Calculated properties

gas-phase dissociation In(O)Me → InO + CH3 / B2GP-PLYP-D3(BJ)//ωB97X-D3(BJ) (remark: not checked against measurements) / BDE(0 K): 2.33 eV
dissociation of SeOF3 into SeF3 and O in the gas phase / ωB97M-V//ωB97X-D3(BJ) (remark: not checked against measurements) / BDE(0 K): 2.58 eV
gas-phase dissociation MoO2EtCl → Mo(O)EtCl + O / CCSD(T)//ωB97X-D3(BJ) (remark: not checked against measurements; some of this molecule's thresholds have a large triples correction; a ground state's spin is unsure) / BDE(0 K): 6.51 eV
the gas-phase dissociation TeO → Te + O / CCSD(T)//ωB97X-D3(BJ) (remark: not checked against measurements) / BDE(0 K): 3.68 eV
dissociation of IrOCl3 into IrOCl2 and Cl in the gas phase / B2GP-PLYP-D3(BJ)//ωB97X-D3(BJ) (remark: not checked against measurements) / BDE(0 K): 2.15 eV
unimolecular gas-phase decomposition of Mo(C6H6) to Mo + C6H6 / B2GP-PLYP-D3(BJ)//ωB97X-D3(BJ) (remark: not checked against measurements) / BDE(0 K): 1.55 eV
dissociation of Ga(O)H into GaO and H in the gas phase / PBE0-D3(BJ)//ωB97X-D3(BJ) (remark: not checked against measurements) / BDE(0 K): 2.85 eV
gas-phase dissociation AlH(NEt2) → Al(NEt2) + H / r2SCAN-D4//ωB97X-D3(BJ) (remark: not checked against measurements) / BDE(0 K): 2.00 eV
dissociation of MnO2F into MnO2 and F in the gas phase / r2SCAN-D4//ωB97X-D3(BJ) (remark: not checked against measurements; a ground state's spin is unsure) / BDE(0 K): 4.68 eV
gas-phase dissociation AlMe2(OSiH3) → AlMe2 + SiH3O / PBE0-D3(BJ)//ωB97X-D3(BJ) (remark: not checked against measurements) / BDE(0 K): 5.63 eV
gas-phase dissociation CH2=CMeCOOMe → CH3OCO + CH3CCH2, parent molecule: methyl methacrylate / B2GP-PLYP-D3(BJ)//ωB97X-D3(BJ) (remark: not checked against measurements) / BDE(0 K): 4.29 eV
the gas-phase dissociation RuCp(SiH3)(CO)2 → Ru(SiH3)(CO)2 + Cp / r2SCAN-D4//ωB97X-D3(BJ) (remark: not checked against measurements) / BDE(0 K): 4.50 eV
the gas-phase dissociation SiPhCl2 → SiPhCl + Cl / ωB97M-V//ωB97X-D3(BJ) (remark: not checked against measurements) / BDE(0 K): 3.14 eV
the gas-phase dissociation AlCl2(SMe) → AlCl2 + SMe / B2GP-PLYP-D3(BJ)//ωB97X-D3(BJ) (remark: not checked against measurements) / BDE(0 K): 3.74 eV
dissociation of IrCl(CO)2 into Ir(CO)2 and Cl in the gas phase / PBE0-D3(BJ)//ωB97X-D3(BJ) (remark: not checked against measurements; includes a large, rough spin-orbit shift) / BDE(0 K): 4.00 eV
dissociation of OsO2F into OsO2 and F in the gas phase / CCSD(T)//ωB97X-D3(BJ) (remark: not checked against measurements; some of this molecule's thresholds have a large triples correction) / BDE(0 K): 4.97 eV
gas-phase dissociation Si(OMe)3(OAc) → Si(OMe)3 + OAc / ωB97M-V//ωB97X-D3(BJ) (remark: not checked against measurements) / BDE(0 K): 5.55 eV
gas-phase dissociation Mo(CO)4(PMe3) → Mo(CO)4 + PMe3 / r2SCAN-D4//ωB97X-D3(BJ) (remark: not checked against measurements) / BDE(0 K): 1.88 eV
gas-phase dissociation SnMeBr → SnMe + Br / r2SCAN-D4//ωB97X-D3(BJ) (remark: not checked against measurements) / BDE(0 K): 3.51 eV
gas-phase dissociation mmp → Me2CO + CH2OMe, parent molecule: 1-methoxy-2-methyl-2-propoxyl radical / PBE0-D3(BJ)//ωB97X-D3(BJ) (remark: not checked against measurements) / BDE(0 K): 0.05 eV
gas-phase dissociation SiMe2(OSiMe3)2 → (CH3)3SiOSi(CH3)2OSi(CH2)(CH3)2 + H, parent molecule: octamethyltrisiloxane / ωB97M-V//ωB97X-D3(BJ) (remark: not checked against measurements) / BDE(0 K): 4.31 eV
dissociation of CFCl3 into CFCl2 and Cl in the gas phase / CCSD(T)//ωB97X-D3(BJ) (remark: not checked against measurements) / BDE(0 K): 3.19 eV
the gas-phase dissociation Co(CO)(NO)(PH3) → Co(CO)(NO) + PH3 / ωB97M-V//ωB97X-D3(BJ) (remark: not checked against measurements; spin-contaminated) / BDE(0 K): 1.07 eV
removal of NH2 from gaseous Zn(NH2)2 to leave Zn(NH2) / ωB97M-V//ωB97X-D3(BJ) (remark: not checked against measurements) / BDE(0 K): 3.65 eV